First-principles data

gas-phase reaction Ge(hfac)2 + H2O → Ge(OH)(hfac) + Hhfac, hfac: hexafluoroacetylacetonato / ωB97M(2)//PBE0-D3(BJ) (remark: not checked against measurements; the saddle lies below the separated products; the reactants first form a complex; the barrier from the reactants' complex may be much higher) / activation enthalpy at 298 K (one step, from separated reactants): 1.6 kJ/mol
the gas-phase reaction Hf(CH3)2Cp2 + HOSiH2OSiH2OH → Hf(OSiH2OSiH2OH)(CH3)2Cp + CpH, second reactant: a molecular model of a pair of neighbouring silanols; surface modeled: silica / PBE0-D3(BJ)//ωB97X-D3(BJ) (remark: not checked against measurements; a proton relay through the neighboring OH wasn't searched, and can be far lower; another of the model's groups binds in the highest saddle, which may lie too low; part of the path wasn't followed, so the barrier may be higher) / activation enthalpy at 298 K (from separated reactants, singlet path): 32.9 kJ/mol
gas-phase reaction Hf(MeCp)(OiPr)3 → Hf(MeCp)(OH)(OiPr)2 + propene / r2SCAN-D4//PBE0-D3(BJ) (remark: not checked against measurements) / activation enthalpy at 298 K (one step): 239.4 kJ/mol
gas-phase reaction TiCp(NMe2)3 + NH3 → TiCp(NH2)(NMe2)2 + HNMe2 / ωB97M-V//PBE0-D3(BJ) (remark: not checked against measurements; the barrier from the reactants' complex may be much higher) / activation enthalpy at 298 K (one step, from separated reactants): 71.0 kJ/mol / Gibbs energy of activation at 298 K and 1 bar (one step, from separated reactants): 125 kJ/mol / Gibbs energy of activation at 500 K and 1 bar (one step, from separated reactants): 160 kJ/mol / Gibbs energy of activation at 700 K and 1 bar (one step, from separated reactants): 194 kJ/mol
gas-phase reaction MoOCl4 + SiF(OH)(OSiH3)2 → Mo(OSiF(OSiH3)2)(OH)Cl4, second reactant: a molecular model of a silanol beside a fluoride; surface modeled: silica / PW6B95-D3(BJ)//ωB97X-D3(BJ) (ωB97X-V for some structures) (remark: not checked against measurements) / activation enthalpy at 298 K (from separated reactants, singlet path): 81.7 kJ/mol
gas-phase reaction Ga(NEtMe)3 + H2O → Ga(NEtMe)2(OH) + HNEtMe / r2SCAN-D4//PBE0-D3(BJ) (remark: not checked against measurements; the saddle lies below the separated products; the reactants first form a complex; the barrier from the reactants' complex may be much higher) / activation enthalpy at 298 K (one step, from separated reactants): -39.3 kJ/mol
gas-phase reaction HfCp2Cl2 + HOSiH2OSiH2OH → Hf(OSiH2OSiH2OH)Cp2Cl + HCl, path: proton relay through the neighboring OH; second reactant: a molecular model of a pair of neighbouring silanols; surface modeled: silica / PW6B95-D3(BJ)//ωB97X-D3(BJ) (remark: not checked against measurements; the direct proton transfer may be lower) / activation enthalpy at 298 K (from separated reactants, singlet path): 13.6 kJ/mol
the gas-phase reaction Hf(NMe2)3(O2CH) → HfH(NMe2)3 + CO2 / ωB97M-V//PBE0-D3(BJ) (remark: not checked against measurements) / activation enthalpy at 298 K (one step): 181.7 kJ/mol / Gibbs energy of activation at 298 K and 1 bar (one step): 182 kJ/mol / Gibbs energy of activation at 500 K and 1 bar (one step): 182 kJ/mol / Gibbs energy of activation at 700 K and 1 bar (one step): 182 kJ/mol
reaction of SiHCl₃ with HI to form SiHCl₂I and HCl in the gas phase / PW6B95-D3(BJ)//ωB97X-D3(BJ) (remark: the same calculation in ωB97M-V missed its lab check on activation energies) / activation enthalpy at 298 K (from separated reactants, singlet path): 156.2 kJ/mol
homogeneous gas-phase silylation step NbCl₅ + SiH₂Cl₂ → Nb(SiHCl₂)Cl₄ + HCl / PBE0-D3(BJ)//ωB97X-D3(BJ) (remark: not checked against measurements) / activation enthalpy at 298 K (from separated reactants, singlet path): 105.5 kJ/mol
reaction of AlF₃ with H₂O₂ to form Al(OOH)F₂ and HF in the gas phase / PW6B95-D3(BJ)//ωB97X-D3(BJ) (remark: the same calculation in ωB97M-V missed its lab check on activation energies; the saddle lies below the separated products) / activation enthalpy at 298 K (from separated reactants, singlet path): -3.8 kJ/mol
gas-phase reaction Rh(thd)(cod) + H2 → RhH(cod) + Hthd, cod: 1,5-cyclooctadiene, thd: 2,2,6,6-tetramethyl-3,5-heptanedionato / ωB97M-V//PBE0-D3(BJ) (remark: not checked against measurements; the saddle lies below the separated products; oxidative addition wasn't searched) / activation enthalpy at 298 K (one step, from separated reactants): 113.6 kJ/mol / Gibbs energy of activation at 298 K and 1 bar (one step, from separated reactants): 146 kJ/mol / Gibbs energy of activation at 500 K and 1 bar (one step, from separated reactants): 170 kJ/mol / Gibbs energy of activation at 700 K and 1 bar (one step, from separated reactants): 195 kJ/mol
vapor-phase conversion of GeH₄ and AlCl₃ into GeH₃Cl and AlHCl₂ by exchange of ligands / PBE0-D3(BJ)//ωB97X-D3(BJ) (remark: not checked against measurements; the saddle lies below the separated products) / activation enthalpy at 298 K (from separated reactants, singlet path): 67.3 kJ/mol
gas-phase reaction SiH3(nPr) → SiH4 + propene / ωB97M(2)//PBE0-D3(BJ) (remark: not checked against measurements) / activation enthalpy at 298 K (one step): 320.2 kJ/mol
gas-phase reaction CoCp(C2H4)2 + H2 → CoH(C2H4)2 + CpH / PBE0-D3(BJ) (remark: not checked against measurements; the products need a change of spin; oxidative addition wasn't searched) / activation enthalpy at 298 K (one step, from separated reactants): 188.0 kJ/mol / activation entropy at 298 K and 1 bar (one step, from separated reactants): -98 J/(mol K)
gas-phase ligand exchange Si(CH3)3(N(CH3)2) + AlH3 → SiH(CH3)3 + AlH2(N(CH3)2) / PBE0-D3(BJ)//ωB97X-D3(BJ) (remark: not checked against measurements) / activation enthalpy at 298 K (from separated reactants, singlet path): -25.3 kJ/mol